{"compound": "alpha-quartz SiO2", "space_group": "No. 154", "system": "magnesium–fluorine complex (Mg(Si)–F(i)), charge -2, spin 1/2, about C1 symmetry", "method": "PBEsol on HSE06 geometries", "summed spin population Σρ(F) [electrons]": 0.14, "summed spin population Σρ(Mg) [electrons]": 0.00, "summed spin population Σρ(O) [electrons]": 0.87, "summed spin population Σρ(Si) [electrons]": -0.01}
{"compound": "underdense amorphous InGaZnO4 of density 4.75 g/cm³", "system": "Zn atom (bonded to 4 O at 1.93 to 2.01 Å), defect-free, quenched sample 4", "method": "r²SCAN with semicore states", "remark": "such values missed their lab check; a learned potential made the glass", "⁶⁷Zn quadrupole coupling constant (C_Q) [MHz]": 12.8}